La2CoC (Immm); r²SCAN+rVV10; states at the Fermi level 0.77 per eV per atom
Al3 Ge2 La2 (C2/m); r2SCAN; elastic constant (C11) 143 GPa; elastic constant (C12) 49.4 GPa; elastic constant (C13) 29.5 GPa; elastic constant (C22) 117 GPa; elastic constant (C23) 54.1 GPa; elastic constant (C33) 120 GPa
C1 Hf1 Te1 Zr1 (P63mc); r2SCAN; formation energy -1.0 eV/atom
C6H15BaO13P3 (P-1); r²SCAN+rVV10; nearest neighbours (H–O) 0.97 Å; nearest neighbours (H–C) 1.08 Å; nearest neighbours (C–C) 1.39 Å; nearest neighbours (P–O) 1.48 Å; nearest neighbours (Ba–O) 2.63 Å